compound  case  theory  remark  shortest Ti-Si bond distance [angstrom]  length of the longest titanium–silicon bond [angstrom]  distance from Ti to the nearest C atom of the adsorbate [angstrom]  maximum bond length r<sub>max</sub>(Ti–C_ads) [angstrom]
TiSi<sub>2</sub>(001) (Strukturbericht C54, clean surface)  surface Ti atom (bonded to 8 Si, and to 2 C of the adsorbate; level with the adsorbate-free surface's top heavy atom) beside intact adsorbed C2H2, coverage 0.64 per nm²  r²SCAN+rVV10  the thin slab distorts; the surface is metastable, as it has a lower form  2.54  2.86  2.34  2.35